At the rSCAN level, intermetallic Ru$_{3}$RhAl$_{4}$ (space group Im$\bar{3}$m) shows a D(E) averaged from about 0.4 eV below to about 0.4 eV above E$_{F}$ of 0.605 states/eV per atom.
At the LAK level, Si7CGe6 (space group Cm) shows a D(E) averaged from about 0.4 eV below to about 0.4 eV above E$_{F}$ of 0.043 states/eV per atom.
According to PBE+D3(BJ), neutral $\mathrm{Sn_{Ti}}$ in TiSnS$_{2}$Se$_{2}$ (space group P3m1) (supercell size: 24 atoms) has a D(E) averaged from about 0.4 eV below to about 0.4 eV above E$_{F}$ of 0.163 states/eV per atom.
At the r²SCAN level, neutral $\mathrm{Ga_{B}}$ (site 2 of 5) in lutetium aluminum gallium boride (Lu$_{2}$AlGaB$_{8}$) (space group Amm2) (supercell size: 24 atoms) shows a D(E) averaged from about 0.4 eV below to about 0.4 eV above E$_{F}$ of 0.131 states/eV per atom.
At the PBEsol level, a neutral Pd vacancy in FePdSi4 (space group R-3m) (24-atom cell) shows a D(E) averaged from about 0.4 eV below to about 0.4 eV above E$_{F}$ of 0.457 states/eV per atom.
According to PBEsol, $\mathrm{Al_{Co}}$ in cobalt nickel sulfide (CoNi$_{2}$S$_{4}$) (space group Fddd) (1/4 substitution) has a D(E) averaged from about 0.4 eV below to about 0.4 eV above E$_{F}$ of 0.549 states/eV per atom.
According to PBE+D3(BJ), Sb substituting for Se in MoReS3Se (space group P3m1) (under -3% of biaxial strain in the (0001) plane, 1 in 4) has a D(E) averaged from about 0.4 eV below to about 0.4 eV above E$_{F}$ of 0.228 states/eV per atom.
At the r2SCAN+rVV10 level, intermetallic MoRh (space group R$\bar{3}$m) (biaxially strained by -1% in the (0001) plane ({111} in cubic notation)) shows a D(E) averaged from about 0.4 eV below to about 0.4 eV above E$_{F}$ of 0.898 states/eV per atom.
At the BLYP level, SnC (space group R3m) shows a D(E) averaged from about 0.4 eV below to about 0.4 eV above E$_{F}$ of 0.074 states/eV per atom.
According to PBEsol, Al4Ni3Ag (space group R-3m) has a D(E) averaged from about 0.4 eV below to about 0.4 eV above E$_{F}$ of 0.441 states/eV per atom.
According to PBE, Pt$_{4}$Al$_{2}$P$_{3}$I$_{3}$ (space group P3m1) has a D(E) averaged from about 0.4 eV below to about 0.4 eV above E$_{F}$ of 0.356 states/eV per atom.
At the PBE level, a neutral Ti-on-Si antisite (site 2 of 2) in TaTi3Si4 (space group Pmmm) (32-atom cell) shows a D(E) averaged from about 0.4 eV below to about 0.4 eV above E$_{F}$ of 0.681 states/eV per atom.